First-principles data

compound, space group, system, functional, remark, result, lab value
c-titanium disulfide, -, "selenium substituting for titanium, on 1 of 16 sublattice sites", M08-SO, doubtful, computed largest energy gap near the Fermi level 2.767 eV; computed HOMO-LUMO energy gap ΔE_HL 2.767 eV, "undoped TiS2 (C6 (CdI2 type), P-3m1): optical gap 0.7 eV (298 K, near-stoichiometric, slightly Ti-rich)"
MnPtCuAl, F-43m, "(110) surface, 10.6 Å film", mBEEF, -, magnetic moment per atom 1.06 Bohr magnetons per atom, -
Ta2Ru5Co, "P4/mmm, tetragonal", -, GGA-PBEsol, -, density of states within about 0.4 eV of the Fermi energy 1.118 states/eV per atom; Voigt–Reuss–Hill shear modulus 134.9 GPa; E_Hill 351.8 GPa; elastic stiffness constant C11 412.6 GPa; elastic stiffness constant C12 231.1 GPa; elastic stiffness constant C13 249.6 GPa, -
double perovskite LiLa2SbO6, -, "neutral lanthanum vacancy, 40-atom supercell, referenced to the pure elements", SevenNet-0 (machine-learned potential), -, formation energy 12.01 eV, -
ordered MgSe0.5S0.5, "Fmm2, orthorhombic", -, PET-MAD-S 1.6 (machine-learned potential), -, incompressibility 37 GPa, -
AgGa3Al, P63mc, "(10-10) surface, 7.7 Å film", HSE, -, workfunction 4.04 eV, -
(100) SrIrNiSb2 surface, "P4/nmm, tetragonal", film thickness 11.4 Å, HISS, -, workfunction 4.15 eV, -
H3OBr, -, "neutral Br vacancy in a sheet, 35-atom cell", HSE, -, out-of-plane distance between the outermost atoms 0.921 Å; average nearest-neighbor outward relaxation at the defect site -0.398 Å; maximum change in position of a host atom 0.423 Å, -
Ta2W3, "P4/mmm, tetragonal", -, HSE12, -, computed band gap 0.00 eV, -
(110) Au8Sb surface, "I4/mmm, tetragonal", film thickness 12.6 Å, GGA-PBEsol, -, density of states within about 0.2 eV of the Fermi energy 0.393 states/eV per atom, -
V3Mo3B4, "C2, monoclinic", "chromium substituting for vanadium (6-fold site), on 1 of 9 sublattice sites", r²SCAN, -, density of states within about 0.4 eV of the Fermi energy 0.447 states/eV per atom, -
TiTaNb6, "Amm2, orthorhombic", -, r²SCAN, -, length of lattice vector a 4.632 Å; length of lattice vector b 6.613 Å; cell length c 9.342 Å, -
CdSiP2, I-42d, "Te substituting for P, 1 in 16", rev-vdW-DF2, doubtful: it includes the strain energy of another functional's geometry, substitution energy E_sub 1.50 eV, -
TaWMo3N5, "P3m1, trigonal", "titanium substituting for tungsten, on 1 of 4 sublattice sites", r²SCAN, -, density of states within about 0.4 eV of the Fermi energy 0.457 states/eV per atom, -
CaAg2In, -, "(10-10)-oriented slab, film thickness ~8 Å, plane indexed on the ordered lattice, Cd replacing the outermost Ag atoms", GGA-PBEsol, -, mean nearest-neighbour (NN) spacing 2.908 Å; out-of-plane distance between the outermost atoms 7.045 Å; substituent–host nearest-neighbor distance in the film 2.955 Å, -
Mg2Mn2Te3Se, Fmm2, -, CAM-B3LYP, not the ground state, magnetic moment per atom 1.25 Bohr magnetons per atom, -